According to r2SCAN, interstitial Zn in Mo2C (space group Pbcn) has a Bader charge of Zn of -0.19 e, a magnetic moment of Zn of 0 μB, a relaxation volume of 13.8 Å³, a shortest Zn-C distance of 2.34 Å and a shortest Zn-Mo distance of 2.36 Å.

At the r2SCAN level, Zn diffusing by the vacancy mechanism in B2Ta (space group P6/mmm, hexagonal) (substitutional on the Ta site, paired with V_Ta) shows a Bader charge of Zn (at the transition state) of 0.56 e, a magnetic moment of Zn (at the transition state) of 0.05 μB, a relaxation volume (at the transition state) of 3.0 Å³, a shortest Zn-B distance (at the transition state) of 2.18 Å and a shortest Zn-Ta distance (at the transition state) of 2.52 Å.

At the r²SCAN on r²SCAN+rVV10 geometries level, a surface Zn atom (bonded to 4 O; 1.3 Å below the adsorbate-free surface's top heavy atom; one of 3 alike) beside reacted AlMe3 (split into C2H6Al (on O) and CH3 (on Zn)) on hydroxylated (0001) surface of wurtzite ZnO with 5.6 bridging OH groups per nm² (θ = 0.92 nm⁻²) (remark: the slab has an unscreened polarization field; other products may be lower) shows a Bader charge of Zn (ground state) of 1.29 e, a Bader charge of Zn (with the core hole, counting its charge) of 1.88 e and a range of the initial-state Zn 2p3/2 shifts over the like atoms (highest less lowest) of 0.45 eV.

At the r2SCAN level, Zn diffusing by the vacancy mechanism in RuSi (space group Pm-3m, cubic) (substitutional on the Ru site, paired with V_Ru) shows a Bader charge of Zn (in the lowest state) of 0.34 e, a magnetic moment of Zn (in the lowest state) of 0 μB, a relaxation volume (in the lowest state) of -3.0 Å³, a shortest Zn-Si distance (in the lowest state) of 2.56 Å and a shortest Zn-Ru distance (in the lowest state) of 2.86 Å.